Computed values

4H-silicon carbide, nearest-neighbor Ga_Si–B_Si pair, 4H structure, charge state 0, defect point group C1 by r2SCAN → shortest defect bond length d_B-C from a single-k-point calculation in the 96-site supercell 1.635 angstrom, total spin moment m_spin 0 μ_B
aluminum nitride, nearest-neighbor C_N–B_Al pair, net charge 0, C1 with pseudo-Cs symmetry by HSE06 at r2SCAN's lattice → B–C bond length at the defect 1.651 angstrom